Calculated properties

compound; symmetry; theory; result
ZnInGa4; C2/m; DFT-r2SCAN; "mean Zn Bader volume 16.2 Å³; mean In Bader volume 23.5 Å³; mean Ga Bader volume 19.1 Å³"
ZnBrCl; Cmc2₁; r2SCAN+rVV10; "mean Zn Bader volume 12.8 Å³; mean Br Bader volume 37.3 Å³; mean Cl Bader volume 30.4 Å³"
Fe₃Ga₂; R3̄m; DFT-r2SCAN; "mean Fe Bader volume 12.2 Å³; mean Ga Bader volume 15.9 Å³"
Cs₂TeBr₄Cl₂; I4/mmm; r2SCAN+rVV10; "mean Cs Bader volume 37.6 Å³; mean Te Bader volume 18.5 Å³; mean Br Bader volume 37.2 Å³; mean Cl Bader volume 32.7 Å³"
potassium gallium disulfide; C2/c; DFT-r2SCAN; "mean K Bader volume 21.4 Å³; mean Ga Bader volume 12.4 Å³; mean S Bader volume 32.9 Å³"
dinickel phosphide; Pnma; DFT-r2SCAN; "mean Ni Bader volume 9.9 Å³; mean P Bader volume 13.0 Å³"
Cs5PbS4; Pmmn; r2SCAN+rVV10; "mean Cs Bader volume 40.9 Å³; mean Pb Bader volume 28.9 Å³; mean S Bader volume 41.4 Å³"
C₁₅H₁₄BrNO; C2; r2SCAN+rVV10; "mean C Bader volume 10.4 Å³; mean H Bader volume 6.2 Å³; mean O Bader volume 17.8 Å³; mean N Bader volume 14.1 Å³; mean Br Bader volume 36.5 Å³"
Ag2AuZn4; Cmmm; DFT-r2SCAN; "mean Ag Bader volume 17.9 Å³; mean Au Bader volume 22.1 Å³; mean Zn Bader volume 14.6 Å³"
RhSbSe; Pca2₁; DFT-r2SCAN; "mean Rh Bader volume 17.7 Å³; mean Sb Bader volume 21.0 Å³; mean Se Bader volume 21.5 Å³"
Sr2Pd4Zn5; Fmmm; DFT-r2SCAN; "mean Sr Bader volume 19.3 Å³; mean Pd Bader volume 22.9 Å³; mean Zn Bader volume 16.8 Å³"
La₂Ni₃Al₉; C2/c; DFT-r2SCAN; "mean La Bader volume 21.6 Å³; mean Ni Bader volume 22.9 Å³; mean Al Bader volume 13.7 Å³"
thorium; Im3̄m; DFT-r2SCAN; mean Th Bader volume 32.5 Å³
Ga₂Sn₂Se₅; Pna2₁; r2SCAN+rVV10; "mean Ga Bader volume 14.3 Å³; mean Sn Bader volume 26.5 Å³; mean Se Bader volume 31.5 Å³"
BaSrBiSbO₆; P1̄; DFT-r2SCAN; "mean Ba Bader volume 22.6 Å³; mean Sr Bader volume 17.4 Å³; mean Bi Bader volume 16.7 Å³; mean Sb Bader volume 9.1 Å³; mean O Bader volume 14.5 Å³"
TiCoSi; P6̄2m; DFT-r2SCAN; "mean Ti Bader volume 9.6 Å³; mean Co Bader volume 13.3 Å³; mean Si Bader volume 15.6 Å³"
YPdPtIn; P-3m1; DFT-r2SCAN; "mean Y Bader volume 15.0 Å³; mean Pd Bader volume 21.6 Å³; mean Pt Bader volume 24.9 Å³; mean In Bader volume 19.4 Å³"
YAgGa; P6̄m2; DFT-r2SCAN; "mean Y Bader volume 16.2 Å³; mean Ag Bader volume 24.7 Å³; mean Ga Bader volume 22.3 Å³"
C₈H₁₄ClN₃O₄; P1̄; r2SCAN+rVV10; "mean C Bader volume 7.1 Å³; mean H Bader volume 5.3 Å³; mean O Bader volume 16.6 Å³; mean N Bader volume 10.4 Å³; mean Cl Bader volume 36.2 Å³"
Mg₃InGa; P2₁/m; DFT-r2SCAN; "mean Mg Bader volume 8.8 Å³; mean In Bader volume 42.7 Å³; mean Ga Bader volume 36.5 Å³"
Cd(CH₄N₂S)₂(SCN)₂·2H₂O; P1̄; r2SCAN+rVV10; "mean Cd Bader volume 16.1 Å³; mean C Bader volume 8.3 Å³; mean O Bader volume 19.4 Å³; mean N Bader volume 17.0 Å³; mean H Bader volume 2.7 Å³; mean S Bader volume 28.4 Å³"
CsYHgI6; C2; r2SCAN+rVV10; "mean Cs Bader volume 42.1 Å³; mean Y Bader volume 16.2 Å³; mean Hg Bader volume 25.3 Å³; mean I Bader volume 53.8 Å³"
Na5BaCl7; Cmcm; r2SCAN+rVV10; "mean Na Bader volume 9.1 Å³; mean Ba Bader volume 25.8 Å³; mean Cl Bader volume 33.9 Å³"
C₁₅H₆BrNO₃; P1̄; r2SCAN+rVV10; "mean C Bader volume 9.4 Å³; mean H Bader volume 5.3 Å³; mean O Bader volume 15.5 Å³; mean N Bader volume 21.7 Å³; mean Br Bader volume 36.0 Å³"